Task: estimate the r2SCAN result for HfO₈P₂Ra [C2/m].
Answer: m*_DOS (electrons) 0.96 m0, effective DOS N_c (T = 300 K) 2.4e+19 cm⁻³, energy separation to the next conduction band 0.51 eV, effective mass of a hole (m*_h) 3.3 m0, hole DOS mass m_dh 5.6 m0 and effective density of states in the valence band at 300 K 3.3e+20 cm⁻³

Task: estimate the r2SCAN result for the cadmium zirconium tungsten oxide CdZrWO₆ [P4₂nm].
Answer: m*_DOS (electrons) 3.9 m0, effective DOS N_c (T = 300 K) 2e+20 cm⁻³, energy separation to the next conduction band 0.09 eV, effective mass of a hole (m*_h) 2.3 m0, hole DOS mass m_dh 2.2 m0 and effective density of states in the valence band at 300 K 8.4e+19 cm⁻³

Q: What does r2SCAN give for the strontium yttrium oxide SrY₂O₄ [Cmcm]?
A: The m*_DOS (electrons) is 0.79 m0, the effective DOS N_c (T = 300 K) is 1.8e+19 cm⁻³, the energy separation to the next conduction band is 0.24 eV, the effective mass of a hole (m*_h) is 3.0 m0, the hole DOS mass m_dh is 6.8 m0 and the effective density of states in the valence band at 300 K is 4.4e+20 cm⁻³.

Q: What does r2SCAN+rVV10 give for the cesium gadolinium cadmium telluride CsGdCdTe₃ [Cmcm]?
A: The m*_DOS (electrons) is 26 m0, the effective DOS N_c (T = 300 K) is 3.3e+21 cm⁻³, the spacing of the two lowest conduction bands in the spin channel of the CBM is 0.00 eV, the effective mass of a hole (m*_h) is 0.56 m0, the hole DOS mass m_dh is 0.82 m0 and the effective density of states in the valence band at 300 K is 1.9e+19 cm⁻³.

Task: estimate the r2SCAN+U result for Ca3Mg2V3O12 [I41/acd].
Answer: m*_DOS (electrons) 13 m0, effective DOS N_c (T = 300 K) 1.1e+21 cm⁻³, spacing of the two lowest conduction bands in the spin channel of the CBM 0.00 eV, spin splitting between the conduction band edges 0.01 eV, effective mass of a hole (m*_h) 13 m0 and hole DOS mass m_dh 4.6 m0

Q: What does r2SCAN give for the indium molybdenum oxide In₂MoO₆ [P4₂/mnm]?
A: The m*_DOS (electrons) is 0.75 m0, the effective DOS N_c (T = 300 K) is 1.6e+19 cm⁻³, the energy separation to the next conduction band is 1.10 eV, the effective mass of a hole (m*_h) is 2.2 m0, the hole DOS mass m_dh is 2.1 m0 and the effective density of states in the valence band at 300 K is 7.5e+19 cm⁻³.

Q: What does r2SCAN give for AgF₅Si [C2/c]?
A: The m*_DOS (electrons) is 0.64 m0, the effective DOS N_c (T = 300 K) is 1.3e+19 cm⁻³, the energy separation to the next conduction band is 2.82 eV, the hole DOS mass m_dh is 32 m0, the effective density of states in the valence band at 300 K is 4.6e+21 cm⁻³ and the energy separation ΔE to the next valence band is 0.00 eV.

Q: What does r2SCAN give for FrNd(SO4)2 [P-3]?
A: The m*_DOS (electrons) is 1.8 m0, the effective DOS N_c (T = 300 K) is 5.9e+19 cm⁻³, the energy separation to the next conduction band is 0.18 eV, the effective mass of a hole (m*_h) is 9.2 m0, the hole DOS mass m_dh is 15 m0 and the effective density of states in the valence band at 300 K is 1.5e+21 cm⁻³.

Q: What does r2SCAN give for the calcium platinum oxide CaPtO₃ [R3̄]?
A: The m*_DOS (electrons) is 13 m0, the effective DOS N_c (T = 300 K) is 1.2e+21 cm⁻³, the energy separation to the next conduction band is 0.09 eV, the effective mass of a hole (m*_h) is 4.2 m0, the hole DOS mass m_dh is 12 m0 and the effective density of states in the valence band at 300 K is 1.1e+21 cm⁻³.

Task: estimate the r2SCAN+rVV10 result for C₆H₉Br₂IN₂ [P1̄].
Answer: m*_DOS (electrons) 8.8 m0, effective DOS N_c (T = 300 K) 6.5e+20 cm⁻³, energy separation to the next conduction band 0.33 eV, effective mass of a hole (m*_h) 6.7 m0, hole DOS mass m_dh 9.6 m0 and effective density of states in the valence band at 300 K 7.5e+20 cm⁻³

Task: estimate the r2SCAN+U result for Bi2CoFeO6 [P4mm].
Answer: m*_DOS (electrons) 1.7 m0, effective DOS N_c (T = 300 K) 5.5e+19 cm⁻³, spacing of the two lowest conduction bands in the spin channel of the CBM 0.05 eV, effective mass of a hole (m*_h) 1.5 m0, hole DOS mass m_dh 3.8 m0 and effective density of states in the valence band at 300 K 1.8e+20 cm⁻³

Q: What does r2SCAN+rVV10 give for the potassium sodium manganese sulfide KNa₂MnS₄ [I4̄2m]?
A: The m*_DOS (electrons) is 3.6 m0, the effective DOS N_c (T = 300 K) is 1.7e+20 cm⁻³, the spacing of the two lowest conduction bands in the spin channel of the CBM is 0.08 eV, the effective mass of a hole (m*_h) is 3.5 m0, the hole DOS mass m_dh is 4.8 m0 and the effective density of states in the valence band at 300 K is 2.6e+20 cm⁻³.

Task: estimate the r2SCAN result for Ca5PaN5 [C2/m].
Answer: m*_DOS (electrons) 0.45 m0, effective DOS N_c (T = 300 K) 7.6e+18 cm⁻³, energy separation to the next conduction band 1.85 eV, effective mass of a hole (m*_h) 0.79 m0, hole DOS mass m_dh 5.9 m0 and effective density of states in the valence band at 300 K 3.6e+20 cm⁻³

Task: estimate the r2SCAN result for FPrS [P4/nmm].
Answer: m*_DOS (electrons) 0.45 m0, effective DOS N_c (T = 300 K) 7.5e+18 cm⁻³, energy separation to the next conduction band 1.50 eV, effective mass of a hole (m*_h) 0.69 m0, hole DOS mass m_dh 2.1 m0 and effective density of states in the valence band at 300 K 7.4e+19 cm⁻³

Q: What does r2SCAN give for LiAg5F8 [C2]?
A: The m*_DOS (electrons) is 12 m0, the effective DOS N_c (T = 300 K) is 1e+21 cm⁻³, the spacing of the two lowest conduction bands in the spin channel of the CBM is 1.93 eV, the effective mass of a hole (m*_h) is 6.1 m0, the hole DOS mass m_dh is 6.9 m0 and the effective density of states in the valence band at 300 K is 4.5e+20 cm⁻³.

Q: What does r2SCAN+U give for the sodium nickel cobalt oxide Na₃NiCo₃O₈ [R3̄m]?
A: The m*_DOS (electrons) is 3.0 m0, the effective DOS N_c (T = 300 K) is 1.3e+20 cm⁻³, the energy separation to the next conduction band is 0.44 eV, the effective mass of a hole (m*_h) is 4.5 m0, the hole DOS mass m_dh is 13 m0 and the effective density of states in the valence band at 300 K is 1.2e+21 cm⁻³.